First-principles data

Task: estimate the DFT-PBEsol result for the Ti-Rh-Al compound TiRh$_{2}$Al [I4/mmm].
Answer: lowest zone-centre optic mode frequency (negative when imaginary) 146.8 cm^-1

Q: What does TASK give for the (010) surface plane of Nb-Pd compound NbPd$_{2}$ [Immm] (5.9 Å film)?
A: The WF is 3.67 eV.

Q: What does hybrid DFT (HSE06) give for the (110) surface of Pb3SSeTe [P21/m] (7.7 Å film)?
A: The calculated VBM–CBM gap is 1.79 eV.

Q: What does DFT-PBEsol give for the hafnium tin oxide HfSnO$_{4}$ [Cmmm]?
A: The bulk modulus K is 206 GPa.

Task: estimate the DFT-PBEsol result for a F$_{O}$ center in scandium titanium tin oxide Sc$_{2}$Ti$_{2}$Sn$_{2}$O [I4/mmm] (1 in 5).
Answer: DOS within ~0.4 eV of E$_{F}$ 0.888 states/eV per atom

Q: What does MGGAC give for a neutral P$_{i}$ center in indium gallium aluminum phosphide InGaAlP$_{3}$ [P1] (24-atom cell) (remark: doubtful: the moment doesn't fit the electron count, so bands are partly filled on this k-mesh)?
A: The net magnetic moment of the simulation cell (spin only) is 0.778 μ_B and the maximum local spin moment is 0.148 μ_B.

Task: estimate the DFT (r2SCAN) result for Bi$_{3}$In$_{3}$Se$_{3}$S$_{5}$ [P1].
Answer: D$_{calc}$ 5.743 g/cm^3, average nearest-neighbor distance 2.672 angstrom, lattice parameter a 8.192 angstrom, lattice parameter b 8.193 angstrom, unit-cell parameter c 8.207 angstrom and average distance d$_{avg}$ from Se to the 4 nearest atoms 2.851 angstrom

Task: estimate the DFT-PBEsol result for the (100) surface plane of sodium gold oxide Na$_{3}$AuO$_{2}$ [P4$_{2}$/mnm] (9.7 Å film).
Answer: surface formation energy 0.53 J/m^2

Q: What does DFT-PBEsol give for a Cu$_{Ir}$ center in Ru-Ir-Ni-Al compound RuIrNi$_{2}$Al$_{4}$ [R$\bar{3}$m] (1 in 4)?
A: The DOS within ~0.4 eV of E$_{F}$ is 0.446 states/eV per atom.

Task: estimate the rMS-RPBEl result for a neutral V$_{Ni}$ center in nickel bismuth selenide Ni$_{3}$Bi$_{2}$Se$_{2}$ [I2$_{1}$3] (28-atom cell).
Answer: DOS within ~0.4 eV of E$_{F}$ 0.349 states/eV per atom

Task: estimate the DFT-PBEsol result for the (010) surface plane of Cd$_{5}$S$_{2}$SeTe$_{2}$ [Cm] (6.5 Å film).
Answer: calculated smallest valence-to-conduction band gap at the same k-point 1.541 eV

Task: estimate the DFT (r2SCAN) result for the (001) surface plane of palladium platinum arsenide PdPtAs$_{4}$ [P2$_{1}$/c] (9.0 Å film).
Answer: DOS within ~0.2 eV of E$_{F}$ 0.429 states/eV per atom